We ran r2SCAN meta-GGA on cubic Cs$_{2}$I$_{6}$Zr and found that its volume is 46 Å³ per atom.
We ran PET-OMat-S (machine-learned potential) on PtSiSn$_{2}$Sr [I4mm] and found that its shear modulus (Hill average) is 26.08 GPa, its Young's modulus (Hill average) is 69.43 GPa, its elastic constant C11 is 94.40 GPa, its elastic constant C12 is 50.45 GPa, its elastic constant C13 is 57.45 GPa and its elastic constant C33 is 97.22 GPa.
We ran DFT-LDA on MgMoSe$_{4}$ [C2/c] (+1.5% biaxial strain in the (010) plane) and found that its volume is 23 Å³ per atom.
We ran HSE06 hybrid DFT on SrCo2Sn2 [I4/mmm] and found that its density of states within about 0.2 eV of the Fermi level is 0.247 states/eV per atom, its shear modulus (Hill average) is 47.69 GPa, its Young's modulus (Hill average) is 118.5 GPa, its elastic constant C11 is 157.3 GPa, its elastic constant C12 is 34.45 GPa and its elastic constant C13 is 49.37 GPa.
When Cl$_{4}$CsK$_{2}$Tl [P2/m] is calculated with OFR2, the hole mass (harmonic mean over directions) is 1.725 m_e.
When CHf$_{4}$In$_{2}$O [P-3m1] is calculated with HSE06 hybrid DFT, the energy of formation is -1.0 eV per atom.
We ran SG4 on Cu$_{8}$In$_{2}$NiPd [Immm] and found that its density of states within about 0.4 eV of the Fermi level is 0.399 states/eV per atom.
When NbTiZn$_{2}$ [P4/mmm] is calculated with HSE06 hybrid DFT, the computed band gap is 0.0 eV.
When Ag$_{3}$BiS$_{4}$ [I-42m] is calculated with r2SCAN+SOC, the density of states within about 0.2 eV of the Fermi level is 0.403 states/eV per atom.
We ran DFT (PBEsol) on InAl3P3As [Pmm2] (+1.5% biaxial strain in the (001) plane) and found that its volume is 22 Å³ per atom.
We ran DFT (PBEsol) on Si$_{2}$Ti$_{2}$Zr [P4/mbm] and found that its density of states within about 0.2 eV of the Fermi level is 0.751 states/eV per atom, its shear modulus (Hill average) is 99.76 GPa, its Young's modulus (Hill average) is 243.8 GPa, its elastic constant C11 is 322.3 GPa, its elastic constant C12 is 64.05 GPa and its elastic constant C13 is 88.29 GPa.
We ran DFT (PBEsol) on GaIrRhZn [F-43m] (-3% biaxial strain in the (110) plane) and found that its density of states within about 0.2 eV of the Fermi level is 0.239 states/eV per atom, its mean Fermi velocity is 9.159 10⁵ m/s, its energy relative to the unstrained cell is 34.34 meV/atom and its mean in-plane stress, positive in tension is -14.77 GPa.
We ran DFT-LDA on Ag$_{2}$PbS$_{2}$Se$_{2}$Si [C2] and found that its volume is 22 Å³ per atom.
We ran WC on InPt$_{3}$ [Cmmm] and found that its density of states within about 0.2 eV of the Fermi level is 0.562 states/eV per atom and its mean Fermi velocity is 4.627 10⁵ m/s.
When HfHg$_{2}$Zr$_{3}$ [P4mm] (on the lattice of HfZr3Pt2) is calculated with r2SCAN meta-GGA, the lowest optical phonon at the zone centre (negative if imaginary) is 77.76 cm⁻¹.
When Hg2SiSe4 [I-4] is calculated with PBEsol+D3(BJ), the mean electron mass is 0.11 electron masses.
When MgZn2Se3 [I-4m2] (-1% biaxial strain in the (001) plane) is calculated with HSE06 hybrid DFT, the computed band gap is 2.8 eV.
We ran HISS on BeO [P4$_{2}$/mnm] (+3% uniaxial strain along [100]) and found that its computed smallest direct gap is 10.19 eV. In the lab, unstrained BeO (P63mc) shows a band gap of 10.59 eV (ground-state structure, not zinc-blende; at Γ).
When O$_{3}$Te [R-3c] (+1.5% uniaxial strain along [0001]) is calculated with RS-DDH, the computed smallest direct gap is 3.124 eV.
When N$_{2}$O$_{2}$S$_{2}$Se [C2/c] (at 1.5 GPa) is calculated with DD-RSH-CAM, the computed band gap is 3.0 eV.
We ran rVV10 on Cd$_{2}$Cl$_{6}$Mn [P-31m] and found that its elastic constant C44 is 6.67 GPa, its highest zone-centre vibration of the computed cell is 225.9 cm⁻¹, its largest spin moment on one atom is 4.492 μB and its Poisson's ratio (Hill average) is 0.307.
When RuTa$_{2}$Zr$_{2}$ [I4/mmm] is calculated with r2SCAN meta-GGA (remark: doubtful: it relaxed to a cell whose proportions differ from the given one's by over 8%), the energy of formation is -0.1 eV per atom.
We ran DFT-LDA on AgSr$_{2}$Zn [Amm2] and found that its volume is 29 Å³ per atom.
We ran PET-OMAD-S (machine-learned potential) on GePb$_{2}$Si$_{7}$ [R3m] (remark: metallic, and in good metals electrons carry most of the heat; the lattice part leaves out scattering by electrons, so may be too high) and found that its lowest optical phonon at the zone centre (negative if imaginary) is 27.63 cm⁻¹, its mean lattice thermal conductivity at 300 K is 12.49 W/(m K), its lattice thermal conductivity across the c axis at 300 K is 16.00 W/(m K), its lattice thermal conductivity along the c axis at 300 K is 5.476 W/(m K) and its mean lattice thermal conductivity at 300 K with a single isotope of each element is 13.09 W/(m K).